DFT results

crystal, symmetry, system, theory, remark, result
W substituted at Sc sites of the Al3Sc(111)/graphene bilayer coincidence interface, -, "substituting on the most compressed Sc site, one solute atom per 0.87 nm², matched at 3:16 surface cells, rotated by 30°, graphene strained by 1.8% and 1.8%", r2SCAN+rVV10, "not checked against measurements; an idealized interface, with no sites tried inside the graphene", "segregation energy E_seg (zero: solute substituting in bulk Al3Sc, negative: bound) -0.71 eV"
a-HfO2 with F coverage of 6.7 nm⁻², -, "surface Hf atom (bonded to 5 F and O, and to N of the adsorbate; 1.7 Å below the adsorbate-free surface's top heavy atom) beside intact adsorbed N2H4, coverage 0.84 per nm²", r2SCAN on r2SCAN+rVV10 geometries, "one small patch, and a learned potential made the glass; the surface is metastable, as it has a lower form; a bond of the surface opens", "Hf Bader charge (ground state) 2.73 e; QTAIM charge of Hf in the presence of the core hole, including the hole's charge 2.92 e"
reaction Ni(iPr-amd)2* → Ni(CH3CH(CH3)NC(CH2)NCH(CH3)CH3)(iPr-amd)* + H* on Ni/Si-terminated NiSi(111) precovered with 1.3 N(CH3)2 per nm², -, "1.54 nm² cell, iPr-amd: N,N'-diisopropylacetamidinate", harmonic transition-state theory on rev-vdW-DF2, "this method missed its lab check on clean surfaces' barriers; may be too fast, as any rise to the separated fragments isn't counted", "common logarithm of the reaction probability per surface collision from the gas phase at 300 °C, layer blocking not included 0.0"
"AlN(10-10) passivated by one NH2 on each outermost Al and one H on each outermost N, after replacing 4.3 NH2 per nm² by Br", -, "reaction NH2(surface) + 1/2 Br2(g) → Br(surface) + 1/2 N2(g) + H2(g), 0.93 nm² cell", RPBE//r2SCAN+rVV10, not checked against measurements, "coverage-averaged reaction energy, 0 → this coverage -0.45 eV"
rhombohedral Bi2Te3, #166, Mg at an interstitial site, HSE06 + a hydrogenic model with r2SCAN's band mass, "a lower state may be missing; spin-orbit coupling matters here, and is left out; this method missed its lab check", charge-state transition level (2+/1+) referenced to the VBM 0.86 eV; charge-state transition level (2+/1+) under the CBM 0.00 eV; charge-state transition level (1+/0) referenced to the VBM 0.86 eV; charge-state transition level (1+/0) under the CBM 0.00 eV
Ge-substituted perovskite BaZrO3 (1 Ge on Zr sites per 8 formula units), -, "stress-free, space group Pm-3m", HSE06 on r2SCAN+rVV10 geometries, not checked against measurements; its symmetry isn't settled, calculated band gap 4.84 eV
θ-Al2O3, -, "H at an interstitial site neighboring the Al vacancy, charge 0, spin 1, on the Al site with 4 O at a mean 1.77 Å, about C1 symmetry, nucleus: Al with 6 O at 1.81 to 1.97 Å, part of the defect, 3.53 Å from the atom with the most spin", HSE, the isotropic part lacks core polarization, ²⁷Al principal hyperfine constant Aii (smallest in magnitude) -11.9 MHz; principal ²⁷Al hyperfine coupling of second-largest magnitude -12.8 MHz; largest-magnitude principal component of A(²⁷Al) -13.3 MHz
near-interface V_O–H complex for HfO2/SiO2 on Si(001), -, "0.1 Å into the amorphous SiO2 from interface 1, the upper (001) face of Si against SiO2", HSE, one site in one model; this method missed its lab check, "isotropic HFCC (29Si) of the atom with the largest spin population, charge state 0 -390.0 MHz"
Cu2O, Pn-3m, "Cl on O's site next to interstitial H, charge -2, C1 symmetry, local vibrational mode: the 3rd highest of 3", HSE06 at r2SCAN's lattice, the structure may be metastable in r2SCAN, harmonic vibrational frequency 959 cm-1
"MoH2Cl2 + BH3 → MoH3Cl + BH2Cl TS (ligand exchange, gas phase)", -, triplet path, ωB97X-D3(BJ), -, bond-forming B···Cl distance 2.77 Å; Mayer bond order of the forming B-Cl bond 0.14
c-Si, -, "C at an interstitial site neighboring a substitutional Sn dopant, net spin 0 μB at charge 0 and 1 μB at charge -1", HISS, -, ΔQ (0/-1) 1.33 amu^½ Å; largest shift in atomic position between the relaxed 0 and -1 charge states 0.13 Å
the aqueous oxidation of the Si-Sb bond of SiH2(OH)-SbH2 (a cluster model of antimony-doped silicon) by ClO⁻, -, "3 further explicit waters, etchant at 1 mol/L, one-step oxidation", LC-ωPBE-D3(BJ)/SMD//B3LYP-D4, "this method missed its lab check; the change with temperature is unreliable; only the oxidant's O transfer was searched, and its Cl transfer may be much faster", log10 of the Eyring rate constant per bond (s⁻¹) at 80 °C and 1 M etchant 4.9